Computed values

Within DFT (r2SCAN), YbGa2Ge3 in Cmc2_1, #36 is found to have an average Bader charge of Yb of 1.41 e, an average Bader charge of Ga of 0.18 e and an average Bader charge of Ge of -0.59 e. Nd(HF)(BF4)2F in P2_1/m, #11 was studied in DFT (r2SCAN), where its average Bader charge of Nd equals 2.51 e, its average Bader charge of B equals 2.53 e, its average Bader charge of H equals 0.77 e and its average Bader charge of F equals -0.83 e. Within r2SCAN+rVV10, C20H20MnN6O10 in P-1 is found to have an average Bader charge of Mn of 1.58 e, an average Bader charge of C of 0.38 e, an average Bader charge of O of -0.97 e, an average Bader charge of N of -0.78 e and an average Bader charge of H of 0.26 e. Within DFT (r2SCAN), RhTe2 in Pa-3 is found to have an average Bader charge of Rh of -0.19 e and an average Bader charge of Te of 0.10 e. ZnGa8 in I4/mmm, #139 was studied in DFT (r2SCAN), where its average Bader charge of Zn equals 0.04 e and its average Bader charge of Ga equals -0.01 e. Within DFT (r2SCAN), Na2Cu2ThSe4 in C2/m, #12 is found to have an average Bader charge of Na of 0.87 e, an average Bader charge of Cu of 0.32 e, an average Bader charge of Th of 2.17 e and an average Bader charge of Se of -1.14 e. Within r2SCAN+rVV10, Cs3InO3 in P2_1/c, #14 is found to have an average Bader charge of Cs of 0.80 e, an average Bader charge of In of 1.67 e and an average Bader charge of O of -1.35 e. Within DFT (r2SCAN), FePd4CuGa2 in P4/mmm is found to have an average Bader charge of Fe of 0.70 e, an average Bader charge of Pd of -0.51 e, an average Bader charge of Cu of 0.22 e and an average Bader charge of Ga of 0.57 e. YTc2 in P6_3/mmc, #194 was studied in DFT (r2SCAN), where its average Bader charge of Y equals 1.56 e and its average Bader charge of Tc equals -0.78 e. AgMnTaS4 in Imma was studied in DFT (r2SCAN), where its average Bader charge of Ag equals 0.50 e, its average Bader charge of Mn equals 1.31 e, its average Bader charge of Ta equals 2.18 e and its average Bader charge of S equals -1.00 e. Th2U2N7 in Fd-3m, #227 was studied in DFT (r2SCAN), where its average Bader charge of Th equals 2.53 e, its average Bader charge of U equals 2.57 e and its average Bader charge of N equals -1.46 e. ZrTiPt6 in P6_3/mmc, #194 was studied in DFT (r2SCAN), where its average Bader charge of Zr equals 1.95 e, its average Bader charge of Ti equals 1.71 e and its average Bader charge of Pt equals -0.61 e.